{"compound": "transition state in the aqueous oxidation of the Si-H bond of SiH-H on an edge of a ten-atom cage cut from silicon and capped with H, as on a (100) face (a cluster model of silicon) by H2SO5", "system": "3 further explicit waters, etchant at 1 mol/L, its parts already together, one-step oxidation; at this point: Si-O forms, H-O forms, Si-H breaks, O-O breaks and H transfer", "method": "ωB97M-V/SMD//B3LYP-D4", "remark": "probably too high, as this functional overestimates saddles with a long O-O bond", "Si-H WBO (bond to leaving group)": 0.65, "net atomic charge of the silicon centre from intrinsic atomic orbitals [e]": 0.27, "intrinsic atomic orbital (IAO) charge of the departing hydrogen [e]": -0.01, "Si-O Wiberg bond order (forming bond)": 0.11}